Computed values

According to LAK, Rb2GeBr2I2 (I4/mmm) has a calculated smallest direct gap of 1.574 eV.
At the DFT-HSE06 level, AsF3 (Fm-3m) shows a calculated smallest direct gap of 4.171 eV.
According to DFT-HSE06, CrSi2-type TaGe2 has a density of states within about 0.2 eV of the Fermi level of 0.297 states/eV per atom.
At the BLYP level, TiNbCo3Al3 (Pmm2) (using the TiNbRu3Al3 cell parameters) shows a density of states within about 0.2 eV of the Fermi level of 1.189 states/eV per atom, a spin polarisation near the Fermi level of -21.81 % and a largest spin moment on one atom of 1.225 μB.
According to MACE-MPA-0 (machine-learned potential), Nb5Ni (Cmmm) (uniaxially strained by -2% along [001]) has an energy relative to the unstrained cell of 3.308 meV/atom and a uniaxial stress, positive in tension of -3.104 GPa.
At the DFT-PBEsol level, LuIn2 (P6/mmm) shows a density of states within about 0.2 eV of the Fermi level of 0.392 states/eV per atom and a mean Fermi velocity of 6.240 10⁵ m/s.
At the PET-MAD-S 1.6 (machine-learned potential) level, Pd6SiC2 (P-6) shows a formation energy of 0.25 eV per atom.
At the DFT-HSE06 level, Ta4V5 (I4/mmm) (using the Ta4Nb5 cell parameters) shows a density of states within about 0.2 eV of the Fermi level of 1.418 states/eV per atom.